| crystal | symmetry | system | method | result |
|---|---|---|---|---|
| Cs2Pt3S2Se2 | Fmm2 | under biaxial strain of +2% in the (001) plane | DFT-PBE | hole conductivity effective mass (directional harmonic mean) 1.292 m0; total energy per atom referenced to zero strain 5.794 meV per atom; average in-plane stress (tensile positive) 1.512 GPa |
| InGa5Al2Se8 | P3m1 | - | r2SCAN+D3(BJ) | hole conductivity effective mass (directional harmonic mean) 0.364 m0 |
| LiNbO3 | R-3 | on the lattice of LiAsO3 | DFT-PBE | hole conductivity effective mass (directional harmonic mean) 2.080 m0 |
| In2GaAlO6 | P-6m2 | - | WC | hole conductivity effective mass (directional harmonic mean) 1.768 m0 |